HSE06 ΔSCF on r2SCAN geometries predicts that an O atom (neighbours Ga at 1.87 Å (which has 5 O), In at 2.09 Å (4 O), In at 2.19 Å (5 O); 1.52 Å from the defect) at an O vacancy (charge +2; the missing O was bonded to 2 In, 1 Ga and 1 Zn; nearest metals In at 2.1 Å, Zn at 2.4 Å, Ga at 2.4 Å, In at 2.7 Å and In at 3.5 Å) in amorphous InGaZnO_x (In/Ga/Zn molar ratio 2/1/1) (remark: not checked against measurements; a learned potential made the glass; the structure isn't a minimum in HSE06; without the cell's charged background, about 0.2 eV higher per unit of positive charge) has an O 1s core-level binding energy shift relative to the O average in the defect-free film of 0.66 eV.
rev-vdW-DF2 predicts that the reaction C6H6* → cyclo[CCHCHCHCHCH]* + H* on Ru/Si-terminated CsCl-type RuSi(110) (remark: not checked against measurements) has a reaction energy at infinite separation of the adsorbed species of 0.36 eV.
PBEsol on r2SCAN geometries gives the midpoint of the slip by 1/6[11-2] on (111) in a random fcc Ag0.75Zn0.25 alloy (without segregation) (remark: not checked against measurements) a generalized stacking fault energy (GSFE) of 87.6 mJ/m².
r2SCAN ΔSCF on r2SCAN+rVV10 geometries gives a Ga atom (in CH3Ga; bonded to C, and to 3 Co of the surface) of reacted GaMe3 (split into CH3Ga (on Co) and 2 × CH3 (on Co)) on uncovered (0001) face of cobalt (surface concentration Γ = 1.19 nm⁻²) (remark: its lab check passed, but had no case like this; its calibration, in a metal, may not carry over; other products may be lower) a binding energy of the Ga 2p3/2 photoemission line (zero at the Fermi level, calibrated using one measured line) of 1116.37 eV.
r2SCAN + T-matrix and Boltzmann transport gives Cu_C in 4H-silicon carbide in #186 (polytype 4H, site C(k), defect charge +3, Cu off-site after relaxation, defect density 1e20 cm^-3, scattering by free carriers excluded, direction-averaged) (remark: this method missed its lab check on dopants that give free carriers; the defect's scattering is probably a little low; may not be converged in the phonon mesh) a lattice contribution to the thermal conductivity at 200 K of 229 W/(m·K), a lattice contribution to the thermal conductivity at 400 K of 114 W/(m·K) and a lattice contribution to the thermal conductivity at 600 K of 81.8 W/(m·K).
ωB97M-V//ωB97X-D3(BJ) gives the gas-phase dissociative ionization e⁻ + SnMeI2 → SnI2⁺ (rearranged) + CH3 + 2 e⁻ (remark: not checked against measurements) a thermochemical threshold Eth(0 K) of 9.88 eV.
B2GP-PLYP-D3(BJ)//ωB97X-D3(BJ) gives the gas-phase dissociative electron attachment e⁻ + SiCl2(NHMe2) → SiCl2⁻ + HNMe2 (remark: not checked against measurements) a thermochemical threshold Eth(0 K) of 0.06 eV.
transition-state theory on PBE0-D3(BJ) with Lindemann falloff predicts that the gas-phase reaction Al(CH3)ClI → AlI + CH3Cl (remark: the same calculation in ωB97M-V missed its lab check on main-group rates) has a log10 of the rate constant in s⁻¹ at 300 °C in 100 Pa of N2 of -24.3.
one-shot HSE06 on r2SCAN+rVV10 orbitals and geometries predicts that an isolated slab of 6 cation layers cleaved from bulk brookite TiO2 parallel to (100) (indexed with a = 9.2 Å, b = 5.4 Å, c = 5.1 Å, coverage of 1 HCl per 28 Å² on each surface) (remark: not checked against measurements; these methods wrongly put other TiO2 phases below rutile) has an excess energy over bulk rutile (space group P42/mnm) and isolated HCl at 0 K of 62.4 meV per cation and a bulk energy difference ΔE (parent crystal minus P42/mnm rutile) of -42.7 meV per cation.
r2SCAN gives Al (aluminum) in #225 (uniaxial deformation normal to the (100) planes, Poisson effect suppressed) (remark: past the first instability in r2SCAN) a smallest Christoffel matrix eigenvalue ρv² over all directions at 24% tensile strain of -1.0 GPa.
r2SCAN predicts that a Ga atom (bonded to 5 O; to 4 O without the defect; 2.41 Å from the defect) at interstitial H (charge -1; as a hydroxyl; nearest metals Ga at 2.4 Å, In at 2.8 Å, In at 2.9 Å, In at 3.1 Å and Ga at 3.1 Å) in amorphous InGaZnO_x (In/Ga/Zn molar ratio 3/2/1) (remark: not checked against measurements; a learned potential made the glass; metals trap two of the electrons, and in HSE06 such forms are almost never as stable as charge +1; includes a lasting rearrangement of the glass; without the cell's charged background, about 0.2 eV higher per unit of positive charge; with the core hole its sign may differ) has a Ga 1s binding energy shift in the initial-state approximation, relative to the Ga mean in the pristine film of 0.14 eV and a Ga 1s binding energy shift in the initial-state approximation, relative to the same atom without the defect of -0.03 eV.
a collision-limit estimate on ωB97M(2)//PBE0-D3(BJ) gives the gas-phase reaction TaF2(OH)3 → TaF(OH)3 + F (remark: not checked against measurements) an upper-limit estimate of log10(k∞ / s⁻¹) at T = 200 °C of -46.7, an upper-limit estimate of log10(k∞ / s⁻¹) at T = 300 °C of -35.3 and an upper-limit estimate of log10(k∞ / s⁻¹) at T = 400 °C of -27.3.